DFT-r2SCAN run on La6 Nb5 O24 Si1 (space group P-1, #2) finished: shear modulus = 39 GPa, Young's modulus = 105 GPa
DFT-r2SCAN run on C2 Ti1 V1 (space group R-3m, #166) finished: mean surface energy of the equilibrium shape = 1.52 J/m², share of the equilibrium shape on its main form of face = 100 %, flatness of the equilibrium shape = 1, elongation of the equilibrium shape = 1, sphericity of the equilibrium shape = 0.81, formation energy of a 5 nm particle = -0.635 eV per atom
DFT-r2SCAN run on RbSr2CmSn12O16 (space group P3, #143) finished: volume = 18.9 Å³ per atom
DFT-r2SCAN run on Al1 B2 La1 O6 (space group R-3, #148) finished: density = 4.46 g/cm³, energy above competing phases = 10 meV/atom, cohesive energy = 6.84 eV/atom
DFT-r2SCAN run on Sc2Nb5Ga3Al20 (space group Cmmm) finished: volume = 16.1 Å³ per atom
r2SCAN+U run on CuMg8Mn7O24 (space group P-1) finished: energy of formation = -2.24 eV per atom
DFT-r2SCAN run on As1 Bi1 O3(101) surface (space group P2/c, #13) finished: ionization potential = 5.75 eV
DFT-HSE06 run on Ag2 Cu1 Li1 S6 Si2 (space group Pc, #7) finished: theoretical band gap = 2.92 eV
r2SCAN+rVV10 run on Cu2ReBr6 (space group P-3) finished: energy of formation = -0.36 eV per atom
DFT-r2SCAN run on calcium metatantalate (space group P-31m, #162) finished: density = 6.91 g/cm³, energy above competing phases = 46 meV/atom, cohesive energy = 7.14 eV/atom
DFT-r2SCAN run on Ac2 Cs2 Nb1 O14 Ta3 (space group P4mm, #99) finished: energy of formation = -3.21 eV per atom
r2SCAN+rVV10 run on Sc5Te4Se4 (space group P2/m) finished: density = 4.90 g/cm³, energy above competing phases = 108 meV/atom, cohesive energy = 4.77 eV/atom, states at Fermi level = 0.32 per eV per atom
r2SCAN+rVV10 run on Sb1 Se2 (space group Cmc21, #36) finished: shear modulus = 13 GPa, Young's modulus = 33 GPa
DFT-r2SCAN run on La2 O2 Sn1 (space group I4/mmm, #139) finished: density = 5.94 g/cm³, energy above competing phases = -10 meV/atom, cohesive energy = 6.10 eV/atom, states at Fermi level = 0.31 per eV per atom
DFT-r2SCAN run on B4 N2 O3(0001) surface (space group P31m, #157) finished: surface energy = 0.01 J/m²
DFT-r2SCAN run on Mg1 Ni2 Si2 (space group I4/mmm, #139) finished: volume = 13.8 Å³ per atom
DFT-r2SCAN run on CsIr3O6 (space group P63/m) finished: theoretical band gap = 0.00 eV
r2SCAN+D4 run on Ge1 Te4 Ti1 (space group Cmc21, #36) finished: volume = 28.6 Å³ per atom
DFT-r2SCAN run on Bi13O20 (space group P23) finished: density = 9.17 g/cm³, energy above competing phases = 24 meV/atom, cohesive energy = 3.87 eV/atom
DFT-r2SCAN run on Mg3 N8 Ni1 Ti4 (space group R-3m, #166) finished: density = 4.69 g/cm³, energy above competing phases = 26 meV/atom, cohesive energy = 5.57 eV/atom
DFT-r2SCAN run on B1 F16 Mg6 Rb1 (space group P21/m, #11) finished: bulk modulus = 48 GPa
r2SCAN+rVV10 run on S6 Se2 Ti3 Zn2 (space group P4332, #212) finished: shear modulus = 29 GPa, Young's modulus = 75 GPa
DFT-r2SCAN run on Na3Li2NbO4(O2) (space group C2/c), (110) surface finished: surface energy = 0.59 J/m²
DFT-r2SCAN run on Ni5 Si4(11-3) surface (space group P21/m, #11), spin-unpolarized finished: work function = 4.74 eV